First-principles data

Task: estimate the DFT (r2SCAN) result for an In atom (bonded to 6 O; 3.75 Å from the defect) at an O vacancy (charge 0; the missing O was bonded to 2 In and 1 Ga; nearest metals In at 1.7 Å, In at 1.8 Å, Ga at 2.4 Å, Ga at 3.5 Å and In at 3.7 Å) in amorphous InGaZnO4 generated with a cooling rate of 270 K/ps (remark: such values missed their lab check, which had only other elements; a learned potential made the glass; includes a lasting rearrangement of the glass).
Answer: nuclear quadrupole interaction constant C_Q(¹¹⁵In) 204 MHz and electric-field-gradient (EFG) asymmetry η 0.78